## monoclinic Hg$_6$Se$_4$TeS [Cm]
AM05 results
remark: doubtful: it includes the strain energy of another functional's geometry
mixing enthalpy with respect to P3m1 Hg$_3$Se$_2$Te and P3m1 Hg$_3$Se$_2$S: 0.869 meV/atom